When Mg$_{2}$SiSe$_{4}$ [I$\bar{4}$2m, no. 121] is calculated with DFT-PBEsol (remark: doubtful), the m$_{h}$* (harmonic average over directions) is 0.829 mₑ.